DFT results

* bare tungsten(110), reaction [C2H3O2]* + Mo(MeCp)(CO)2(NO) → [C2H3O2]Mo(MeCp)(CO)(NO)* + CO (Mo(MeCp)(CO)2(NO) = dicarbonyl(methylcyclopentadienyl)(nitrosyl)molybdenum) at a full inhibitor layer of acetic acid (bound by AcOH → C2H3O2* + ½ H2; 7.4 per nm²), less one molecule per cell,, supercell area of 1.48 nm²: r2SCAN+rVV10 (remark: an unconfirmed saddle) interatomic distance between the reacting molybdenum and oxygen atoms at the transition state 2.49 angstrom, interatomic distance between the reacting molybdenum and carbon atoms at the transition state 2.37 angstrom
* a-SiO2 slab with 4.1 surface OH per nm², reaction Mo(CO)6 → Mo(CO)5* + CO at a full inhibitor layer of pivalic acid (bound by tBuCOOH + OH* → C5H9O2* + H2O; 2.8 per nm²), supercell area of 1.45 nm²: r2SCAN+rVV10 (remark: one patch of a glass that a learned potential made; the slab has a lower form) interatomic distance between the reacting molybdenum and oxygen atoms at the transition state 3.01 angstrom, interatomic distance between the reacting molybdenum and carbon atoms at the transition state 3.11 angstrom